r²SCAN+rVV10 predicts that polar orthorhombic (Pca21) Hf0.5Zr0.5O2 with Ca on 6.25% of the cation sites and Ta on 12.5% of the cation sites (stress-free, one quasi-random Hf13Zr13Ta4Ca2O64 cell) has a mean Bader charge of Ta of 3.03 e, a mean Bader charge of Hf of 2.73 e, a mean Bader charge of Zr of 2.69 e, a mean Bader charge of Ca of 1.58 e and a mean Bader charge of O of -1.34 e.